Computed values

low-density a-InGaZnO<sub>4</sub> (ρ = 5.53 g/cm³), O atom (neighbours Ga at 1.83 Å (which has 4 O), Ga at 1.88 Å (4 O), Zn at 2.07 Å (5 O); 3.77 Å from the defect) at an O vacancy (charge 0; the missing O was bonded to 1 In, 2 Ga and 1 Zn; nearest metals Zn at 1.5 Å, Ga at 1.7 Å, Ga at 2.3 Å, In at 2.4 Å and Ga at 3.7 Å), 1 eV smearing, energy calibration from the experimental ZnO peak position by LAK with a full core hole on r2SCAN geometries (remark: not checked against measurements; a learned potential made the glass) -> σ<sub>peak</sub> (O K-edge absorption, 1st of 2 peaks) 1.28 Mb, cross section at the 2nd of 2 maxima in the O K-edge NEXAFS 0.75 Mb